* In$_3$Y$_2$Ge (Pmm2): DFT (r2SCAN) bare conduction-electron plasma energy E$_p$ 3.93 eV, smallest principal Drude plasma energy ħω_p 3.77 eV, ħω of the lowest plasmon 13.05 eV, −Re(ε)/Im(ε) at a wavelength of 633 nm 0.11, solar absorptivity of the opaque material 40 %, fraction of daylight transmitted by a 10-nm-thick film 20 %
* Sc3N2S (P-3m1): DFT (r2SCAN) bare conduction-electron plasma energy E$_p$ 3.82 eV, smallest principal Drude plasma energy ħω_p 1.75 eV, ħω of the lowest plasmon 14.29 eV, threshold photon energy ħω_ib for interband absorption 0.73 eV, −Re(ε)/Im(ε) at a wavelength of 633 nm 0.07, solar absorptivity of the opaque material 59 %
* Fe$_2$ScSi$_2$ (I4/mmm): DFT (r2SCAN) bare conduction-electron plasma energy E$_p$ 4.16 eV, smallest principal Drude plasma energy ħω_p 3.65 eV, ħω of the lowest plasmon 18.33 eV, solar absorptivity of the opaque material 45 %, fraction of daylight transmitted by a 10-nm-thick film 30 %, bandwidth of hyperbolic dispersion 0.00 eV
* PdTiZr (I4mm): DFT (r2SCAN) bare conduction-electron plasma energy E$_p$ 4.11 eV, smallest principal Drude plasma energy ħω_p 3.72 eV, ħω of the lowest plasmon 11.90 eV, −Re(ε)/Im(ε) at a wavelength of 633 nm 0.25, solar absorptivity of the opaque material 37 %, fraction of daylight transmitted by a 10-nm-thick film 16 %
* Sn$_3$PdSr$_3$Ge$_2$ (P$\bar{6}$2m): DFT (r2SCAN) bare conduction-electron plasma energy E$_p$ 3.84 eV, smallest principal Drude plasma energy ħω_p 3.38 eV, ħω of the lowest plasmon 12.35 eV, −Re(ε)/Im(ε) at a wavelength of 633 nm 0.23, solar absorptivity of the opaque material 44 %, fraction of daylight transmitted by a 10-nm-thick film 27 %
* SnZnRuNi (F$\bar{4}$3m): DFT (r2SCAN) bare conduction-electron plasma energy E$_p$ 5.00 eV, ħω of the lowest plasmon 18.19 eV, −Re(ε)/Im(ε) at a wavelength of 633 nm 0.28, solar absorptivity of the opaque material 45 %, fraction of daylight transmitted by a 10-nm-thick film 35 %, average interband ε₂ between 800 and 2500 nm 24
* AgRuY$_2$ (P4/mmm): DFT (r2SCAN) bare conduction-electron plasma energy E$_p$ 5.27 eV, ħω of the lowest plasmon 11.56 eV, −Re(ε)/Im(ε) at a wavelength of 633 nm 0.20, solar absorptivity of the opaque material 41 %, fraction of daylight transmitted by a 10-nm-thick film 33 %, bandwidth of hyperbolic dispersion 0.00 eV
* SrPdIn5 (P4/mmm): DFT (r2SCAN) bare conduction-electron plasma energy E$_p$ 5.54 eV, smallest principal Drude plasma energy ħω_p 4.92 eV, ħω of the lowest plasmon 11.42 eV, −Re(ε)/Im(ε) at a wavelength of 633 nm 0.97, solar absorptivity of the opaque material 27 %, fraction of daylight transmitted by a 10-nm-thick film 22 %
* Sc$_2$Ba$_2$Sb$_2$As (I4/mmm): r²SCAN+rVV10 bare conduction-electron plasma energy E$_p$ 1.94 eV, smallest principal Drude plasma energy ħω_p 1.20 eV, ħω of the lowest plasmon 10.43 eV, solar absorptivity of the opaque material 63 %, fraction of daylight transmitted by a 10-nm-thick film 37 %, bandwidth of hyperbolic dispersion 0.00 eV
* W4Mo3Cr (P4/mmm): DFT (r2SCAN) bare conduction-electron plasma energy E$_p$ 6.08 eV, smallest principal Drude plasma energy ħω_p 5.66 eV, ħω of the lowest plasmon 15.74 eV, solar absorptivity of the opaque material 36 %, fraction of daylight transmitted by a 10-nm-thick film 17 %, bandwidth of hyperbolic dispersion 0.00 eV
* SnCuHf (P6$_3$mc): DFT (r2SCAN) bare conduction-electron plasma energy E$_p$ 3.25 eV, smallest principal Drude plasma energy ħω_p 2.30 eV, ħω of the lowest plasmon 15.54 eV, solar absorptivity of the opaque material 49 %, fraction of daylight transmitted by a 10-nm-thick film 27 %, bandwidth of hyperbolic dispersion 0.00 eV
* Au$_6$Sc$_5$Y (Immm): DFT (r2SCAN) bare conduction-electron plasma energy E$_p$ 4.73 eV, ħω of the lowest plasmon 11.96 eV, −Re(ε)/Im(ε) at a wavelength of 633 nm 0.54, solar absorptivity of the opaque material 41 %, fraction of daylight transmitted by a 10-nm-thick film 58 %, bandwidth of hyperbolic dispersion 0.00 eV
* In$_4$CuSc$_5$ (P4/mmm): DFT (r2SCAN) bare conduction-electron plasma energy E$_p$ 3.53 eV, smallest principal Drude plasma energy ħω_p 2.61 eV, ħω of the lowest plasmon 12.91 eV, solar absorptivity of the opaque material 47 %, fraction of daylight transmitted by a 10-nm-thick film 26 %, bandwidth of hyperbolic dispersion 0.00 eV
* Pd$_5$Se (C2/m): DFT (r2SCAN) bare conduction-electron plasma energy E$_p$ 4.16 eV, smallest principal Drude plasma energy ħω_p 3.59 eV, −Re(ε)/Im(ε) at a wavelength of 633 nm 0.38, solar absorptivity of the opaque material 36 %, fraction of daylight transmitted by a 10-nm-thick film 23 %, bandwidth of hyperbolic dispersion 0.00 eV
* SnPtSc$_2$ (P4/mmm): DFT (r2SCAN) bare conduction-electron plasma energy E$_p$ 4.69 eV, smallest principal Drude plasma energy ħω_p 4.51 eV, ħω of the lowest plasmon 13.42 eV, −Re(ε)/Im(ε) at a wavelength of 633 nm 0.22, solar absorptivity of the opaque material 42 %, fraction of daylight transmitted by a 10-nm-thick film 28 %
* ScMg2 (I4/mmm): DFT (r2SCAN) bare conduction-electron plasma energy E$_p$ 4.84 eV, smallest principal Drude plasma energy ħω_p 4.20 eV, ħω of the lowest plasmon 11.69 eV, −Re(ε)/Im(ε) at a wavelength of 633 nm 0.31, solar absorptivity of the opaque material 37 %, fraction of daylight transmitted by a 10-nm-thick film 30 %
* Zn$_4$Mg$_3$Ca (Pmma): DFT (r2SCAN) bare conduction-electron plasma energy E$_p$ 5.74 eV, smallest principal Drude plasma energy ħω_p 5.45 eV, ħω of the lowest plasmon 11.36 eV, −Re(ε)/Im(ε) at a wavelength of 633 nm 1.5, solar absorptivity of the opaque material 18 %, fraction of daylight transmitted by a 10-nm-thick film 24 %
* Ca2Pd4InSi3 (P-4m2): DFT (r2SCAN) bare conduction-electron plasma energy E$_p$ 5.03 eV, smallest principal Drude plasma energy ħω_p 4.12 eV, ħω of the lowest plasmon 13.59 eV, −Re(ε)/Im(ε) at a wavelength of 633 nm 0.78, solar absorptivity of the opaque material 31 %, fraction of daylight transmitted by a 10-nm-thick film 35 %
* ordered YSb$_{0.25}$As$_{0.5}$P$_{0.25}$ (P2/m): r²SCAN+rVV10 bare conduction-electron plasma energy E$_p$ 1.76 eV, smallest principal Drude plasma energy ħω_p 1.64 eV, ħω of the lowest plasmon 15.99 eV, solar absorptivity of the opaque material 63 %, fraction of daylight transmitted by a 10-nm-thick film 40 %, bandwidth of hyperbolic dispersion 0.00 eV
* Rh$_3$NiTi$_8$ (P4/mmm): DFT (r2SCAN) bare conduction-electron plasma energy E$_p$ 3.64 eV, smallest principal Drude plasma energy ħω_p 2.31 eV, ħω of the lowest plasmon 11.36 eV, solar absorptivity of the opaque material 39 %, fraction of daylight transmitted by a 10-nm-thick film 15 %, bandwidth of hyperbolic dispersion 0.00 eV
* ZnAu$_6$Sr$_2$Ge (C2/m): DFT (r2SCAN) bare conduction-electron plasma energy E$_p$ 3.97 eV, smallest principal Drude plasma energy ħω_p 3.11 eV, −Re(ε)/Im(ε) at a wavelength of 633 nm 0.75, solar absorptivity of the opaque material 33 %, fraction of daylight transmitted by a 10-nm-thick film 33 %, bandwidth of hyperbolic dispersion 0.00 eV
* SrMg4Rh2 (P42/mnm): DFT (r2SCAN) bare conduction-electron plasma energy E$_p$ 4.38 eV, ħω of the lowest plasmon 7.99 eV, −Re(ε)/Im(ε) at a wavelength of 633 nm 0.58, solar absorptivity of the opaque material 35 %, fraction of daylight transmitted by a 10-nm-thick film 30 %, bandwidth of hyperbolic dispersion 0.00 eV
* In$_5$ZnCa (P4/mmm): DFT (r2SCAN) bare conduction-electron plasma energy E$_p$ 7.10 eV, smallest principal Drude plasma energy ħω_p 6.67 eV, ħω of the lowest plasmon 11.21 eV, −Re(ε)/Im(ε) at a wavelength of 633 nm 1.3, solar absorptivity of the opaque material 21 %, fraction of daylight transmitted by a 10-nm-thick film 22 %
* Au$_2$Mg$_3$Sr$_2$ (C2/m): DFT (r2SCAN) bare conduction-electron plasma energy E$_p$ 4.27 eV, smallest principal Drude plasma energy ħω_p 3.41 eV, ħω of the lowest plasmon 8.60 eV, −Re(ε)/Im(ε) at a wavelength of 633 nm 0.79, solar absorptivity of the opaque material 29 %, fraction of daylight transmitted by a 10-nm-thick film 34 %